Simulation summary

[HSE06 hybrid DFT] α-Al2O3, Y_Al-La_Al complex, charge +1, spin 1/2, about C1 symmetry, nucleus: O with 4 Al at 1.86 to 1.98 Å, 2.61 Å from the atom with the most spin: principal ¹⁷O hyperfine value (smallest in size) = 1.11 MHz, principal ¹⁷O hyperfine value (middle in size) = 1.15 MHz, principal ¹⁷O hyperfine value (largest in size) = -9.74 MHz, core-polarization part of the isotropic ¹⁷O hyperfine coupling = 2.80 MHz
[HSE06 hybrid DFT] HfO2 (Pca21), Sr on Hf's site next to interstitial H, charge 0, spin 1/2, about C1 symmetry, nucleus: O with 1 O at 2.06 Å, 2 Hf at 2.08 to 2.09 Å and 1 Sr at 2.32 Å, with the most spin (remark: this charge is never the stable one; the electron may be partly the host's own): principal ¹⁷O hyperfine value (smallest in size) = 38.7 MHz, principal ¹⁷O hyperfine value (middle in size) = 39.7 MHz, principal ¹⁷O hyperfine value (largest in size) = -251 MHz, core-polarization part of the isotropic ¹⁷O hyperfine coupling = 82.8 MHz
[HSE06 hybrid DFT] monoclinic ZrO2 (P21/c), In on Zr's site, charge +1, spin 1, about C1 symmetry, nucleus: O with 1 In at 2.08 Å and 2 Zr at 2.08 to 2.12 Å, 2.78 Å from the atom with the most spin (remark: a lower, rearranged state exists): principal ¹⁷O hyperfine value (smallest in size) = -0.12 MHz, principal ¹⁷O hyperfine value (middle in size) = -6.17 MHz, principal ¹⁷O hyperfine value (largest in size) = -11.7 MHz, core-polarization part of the isotropic ¹⁷O hyperfine coupling = 4.74 MHz